| crystal | space group | case | theory | remark | result |
|---|---|---|---|---|---|
| L12 Ni$_{3}$Ge | - | Sb-for-Ni substitution, 16.7% Sb | HSE06 | - | density of states within about 0.4 eV of the Fermi level 0.397 states/eV per atom |
| Ti$_{3}$Ge | Pm$\bar{3}$n | - | v2-sregTM | - | density of states within about 0.4 eV of the Fermi level 1.399 states/eV per atom |
| Te3Se4 | C2/m | neutral Se vacancy (3-fold site), 35-atom cell | rVV10 | doubtful: the cells may differ in a second way, such as a distortion that only some of them made, so their differences needn't come from the stated change | density of states within about 0.4 eV of the Fermi level 0.398 states/eV per atom |
| InAgSe$_{2}$ | R$\bar{3}$m | P-for-In substitution, 1 in 7 | r2SCAN | - | density of states within about 0.4 eV of the Fermi level 0.121 states/eV per atom |
| HfScAl3 | C2 | - | PBEsol | - | density of states within about 0.4 eV of the Fermi level 0.664 states/eV per atom |
| AgPt$_{3}$La$_{2}$Ge$_{4}$ | C222 | Ga-for-Ge substitution (site 3 of 3), 1 in 12 | PBEsol | - | density of states within about 0.4 eV of the Fermi level 0.480 states/eV per atom |
| Zn$_{8}$AuMg$_{3}$ | Cm | neutral Zn-on-Mg antisite defect (next to 1 Au, 3 Mg and 12 Zn), 36-atom cell | HSE03 | - | density of states within about 0.4 eV of the Fermi level 0.210 states/eV per atom |
| ZrLaSi | P4/nmm | - | PBEsol | - | density of states within about 0.4 eV of the Fermi level 1.150 states/eV per atom |
| CrInCuS$_{4}$ | Imma | Ag-for-Cu substitution, 1 in 4 | r2SCAN+rVV10 | - | density of states within about 0.4 eV of the Fermi level 0.503 states/eV per atom; spin polarisation near the Fermi level 46.50 %; net spin moment of the cell 8.344 μB; largest spin moment on one atom 2.796 μB |
| Al$_{2}$Mo$_{5}$Ti | R$\bar{3}$m | neutral vacancy on the Al sublattice, 32-atom cell | r2SCAN | - | density of states within about 0.4 eV of the Fermi level 0.728 states/eV per atom |
| SnAlPt$_{5}$ | P4/mmm | neutral Sn-on-Pt antisite defect (11-fold site), 28-atom cell | PBEsol | - | density of states within about 0.4 eV of the Fermi level 0.266 states/eV per atom |
| Ru$_{2}$B$_{3}$ | P6$_{3}$/mmc | Bi-for-Ru substitution, 1 in 16 | r2SCAN | - | density of states within about 0.4 eV of the Fermi level 0.283 states/eV per atom |
| Ir$_{4}$Y$_{2}$Ge$_{3}$Si | P$\bar{4}$m2 | neutral vacancy on the Si sublattice, 40-atom cell | mTASK | - | density of states within about 0.4 eV of the Fermi level 0.423 states/eV per atom |
| Ni3N | P6322 | C substituting for N, 1 in 6 | HISS | - | density of states within about 0.4 eV of the Fermi level 0.362 states/eV per atom |
| CuO | P4$_{2}$/mmc | Pd-for-Cu substitution, 1 in 16 | LDA+U | - | density of states within about 0.4 eV of the Fermi level 0.509 states/eV per atom |
| Au$_{3}$Cr | I4/mmm | neutral vacancy on the Cr sublattice, 32-atom cell | r2SCAN | - | density of states within about 0.4 eV of the Fermi level 0.290 states/eV per atom; spin polarisation near the Fermi level -3.60 %; net spin moment of the cell 4.462 μB; largest spin moment on one atom 3.952 μB |
| PtPd$_{3}$La$_{4}$P$_{2}$As$_{2}$O$_{4}$ | Fmm2 | - | r2SCAN | - | density of states within about 0.4 eV of the Fermi level 0.365 states/eV per atom; energy of mixing from La2Pd2PAsO2 and La2Pt2PAsO2 in the P4mm structure -6.859 meV/atom |
| In$_{2}$La$_{6}$C | Fm$\bar{3}$m | - | HISS | - | density of states within about 0.4 eV of the Fermi level 0.730 states/eV per atom |
| CaRh2Si2 | I4/mmm | - | r2SCAN | - | density of states within about 0.4 eV of the Fermi level 0.327 states/eV per atom |
| C15 V$_{2}$Ta | - | Nb-for-vanadium substitution, 1 in 16 | AM05 | - | density of states within about 0.4 eV of the Fermi level 1.269 states/eV per atom |
| NbZr$_{2}$Si$_{2}$ | P4/mbm | neutral Nb-on-Zr antisite defect, 30-atom cell | PBEsol | - | density of states within about 0.4 eV of the Fermi level 0.461 states/eV per atom |
| Ge$_{5}$S$_{6}$ | C2/m | - | PBEsol | - | density of states within about 0.4 eV of the Fermi level 0.343 states/eV per atom |
| Ga$_{6}$Mn | Cmcm | Zn-for-Ga substitution (site 2 of 3), 1 in 24 | HSE06 | - | density of states within about 0.4 eV of the Fermi level 0.203 states/eV per atom |
| Ta$_{2}$Ba$_{3}$O$_{7}$ | I4/mmm | Nb-for-Ta substitution, 25% Nb | PBEsol | - | density of states within about 0.4 eV of the Fermi level 0.245 states/eV per atom |